When the (103) surface plane of GeS (space group P4/nmm, No. 129) (S termination above Ge) is calculated with r²SCAN+rVV10, the surface relaxation Δz of the outer S atoms (relative to the slab center, outward positive) is 0.14 angstrom.